{"compound": "zuktamrurite (FeP2)", "method": "r2SCAN shifted to the HSE06 gap", "long-wavelength refractive index": 3.79, "electronic part of the relative permittivity (εel)": 14.4, "RI at 589 nm": 4.39, "long-wavelength refractive-index anisotropy": 0.209, "birefringence Δn at 589 nm": 0.716, "direct absorption onset at α = 1 μm⁻¹ [eV]": 2.06}